Simulation summary

## BaSrCa<sub>2</sub>O<sub>2</sub>S<sub>2</sub> (P3m1)
PBEsol results
ΔH<sub>f</sub>: -2.39 eV per atom

## RhNiAs (F-43m)
AM05 results
near-Fermi-level density of states (DOS, window half-width ≈ 0.2 eV): 0.600 states/eV per atom
⟨v<sub>F</sub>⟩: 4.210 10⁵ m/s

## CoS (P63/mmc), on the lattice of TaS
PBEsol+SOC results
magnetic moment per atom: 0.78 μ_B/atom

## tetragonal GeAs
LDA results
wavenumber of the lowest-lying optical phonon at the Brillouin zone centre (negative if imaginary): 162.8 1/cm

## MnFeAl<sub>2</sub> (P4/mmm), +1% biaxial strain in the (100) plane
r²SCAN results
calculated band gap: 0.00 eV

## Ba<sub>2</sub>CoSn (R3m)
PBEsol results
calculated band gap: 0.00 eV

## Au<sub>4</sub>Al<sub>3</sub> (Immm), on the lattice of Pd4Al3
r²SCAN results
wavenumber of the lowest-lying optical phonon at the Brillouin zone centre (negative if imaginary): 52.67 1/cm

## ScTiRe4 (F-43m)
PBEsol results
remark: without LO-TO splitting
highest Γ-point phonon frequency: 278 1/cm

## In5AlP6 (Pmm2)
PET-OMAD-S (machine-learned potential) results
Hill-averaged shear modulus G<sub>H</sub>: 32.00 GPa
E<sub>Hill</sub>: 82.84 GPa
ν<sub>VRH</sub>: 0.294
Vickers hardness predicted by an empirical model: 4.833 GPa
longitudinal sound velocity v<sub>l</sub> (polycrystalline): 4.968 km s⁻¹
transverse acoustic velocity v<sub>T</sub> in polycrystalline form: 2.683 km s⁻¹

## HfMn<sub>3</sub>CuZn (R3m)
HSE06 results
near-Fermi-level density of states (DOS, window half-width ≈ 0.4 eV): 0.603 states/eV per atom
maximum zone-centre phonon frequency ω<sub>max</sub> of the modelled cell: 352.8 1/cm
energy relative to the composition-weighted average of HfCu<sub>4</sub>Zn and HfMn<sub>4</sub>Zn in their F-43m forms: 22.37 meV/atom

## Y3PdCu2 (P4/mmm)
PBEsol results
c<sub>33</sub>: 127.4 GPa
c<sub>44</sub>: 37.89 GPa
free-carrier plasma energy averaged over all directions: 4.807 eV
ħω_p,ab: 5.102 eV
c-axis Drude plasma frequency: 4.155 eV
product of resistivity and electron mean free path, averaged over directions: 11.01 10⁻¹⁶ Ω m²

## TiPt<sub>2</sub>S<sub>3</sub>Se<sub>3</sub> (P3m1), -4.5% biaxial strain in the (0001) plane
r2SCAN+D3(BJ) results
lattice constant a: 3.420 angstrom
unit-cell parameter c: 17.64 angstrom
ρ<sub>calc</sub>: 7.167 g/cc
mean nearest-neighbour (NN) spacing: 2.416 angstrom
shortest S–neighbor distance in the first coordination shell: 2.369 angstrom
first-shell S bond distance (max.): 2.396 angstrom